DFT results

HSE06 run on zinc-blende ZnS [F4̄3m], -1% (110) biaxial strain finished: calculated smallest direct gap = 3.404 eV; vs lab value: unstrained ZnS (zincblende, F-43m): band gap 3.7 eV (300 K)
LDA run on cubic TaRuP [F4̄3m] finished: calculated smallest direct gap = 1.701 eV